formula  space group  system  theory  electron work function [eV]
(100)-oriented BaPtNiAl₅ surface  Imm2  8.2 Å film  mBEEF  3.89